* Ta4NiAl [P4/nbm], (112) surface, no spin: r2SCAN WF 4.21 eV
* (001)-oriented Nb5Te2 surface [I4/mmm]: rev-vdW-DF2 WF 4.12 eV
* LaPt2Al3 [C2/m], (11-3) surface: r2SCAN WF 3.99 eV
* (110)-oriented Pd3Te surface [I-4]: r2SCAN WF 4.58 eV
* MgHf2N3 [Pnma], (101) surface: r2SCAN WF 2.20 eV
* (20-1)-oriented Sc2FeSi2 surface [C2/m], spin polarisation off: PBEsol WF 3.20 eV
* (101)-oriented TbIrGa3 surface [Pnma]: r2SCAN WF 3.76 eV
* (210)-oriented V6MnGa surface [Pm-3]: r2SCAN WF 4.05 eV
* (010)-oriented CaPtZn2 surface [Pnma]: r2SCAN WF 3.72 eV
* (11-22)-oriented LiNi5Si3 surface [P63/mcm], spin polarisation off: r2SCAN WF 4.24 eV
* Ti3N2 [Immm], (001) surface: r2SCAN WF 3.40 eV
* (110)-oriented PdCd4 surface [Im-3m], alternate slab termination: r2SCAN WF 3.86 eV
* (211)-oriented Nb6AlSb surface [Pm-3]: r2SCAN WF 3.84 eV
* Fe3AlGe [R-3m], (01-12) surface: r2SCAN WF 4.47 eV
* YIn2Pb [P4/mmm], (212) surface: r2SCAN WF 3.77 eV
* HfTi2N4 [Cmcm], (023) surface: PBEsol WF 5.66 eV
* (110)-oriented Fe2Co3 surface [I4/mmm]: r2SCAN WF 4.89 eV
* Sr3Rh2Sb2 [Pbcm], (210) surface: r2SCAN+rVV10 WF 2.89 eV
* (100)-oriented C15 CaAl2 surface [Fd-3m]: r2SCAN WF 3.29 eV
* (10-12)-oriented Ti8Al4CN3 surface [P-3m1]: r2SCAN WF 3.67 eV
* (110)-oriented TiSb2 surface [I4/mcm]: r2SCAN+rVV10 WF 5.01 eV
* Ta3Al2N [P4132], (210) surface: r2SCAN+rVV10 WF 4.10 eV
* SrNi5As3 [Cmcm], (130) surface, no spin: r2SCAN WF 3.95 eV
* (201)-oriented CaPd4Sn2 surface [P42/mnm]: r2SCAN WF 4.01 eV
* LiRh2Bi [Fm-3m], (221) surface: r2SCAN WF 3.89 eV
* (10-1)-oriented ordered NiGe0.5Si0.5 surface [P21/m], spin polarisation off: r2SCAN WF 4.99 eV
* (110)-oriented ZrNiIr surface [Imma], spin polarisation off: r2SCAN WF 4.01 eV
* (121)-oriented Ni3B surface [Pnma], spin polarisation off: LDA WF 5.40 eV
* FePt4 [I4/m], (121) surface: r2SCAN WF 5.43 eV
* (111)-oriented YTh3N surface [Pm-3m]: r2SCAN WF 3.54 eV
* (110)-oriented YRe2SiC surface [Cmcm]: r2SCAN+rVV10 WF 3.64 eV
* Sn [P6/mmm], (0001) surface: r2SCAN WF 4.20 eV [experiment: Sn (phase not stated): work function = 4.42 eV (polycrystal, not well substantiated, contact potential difference)]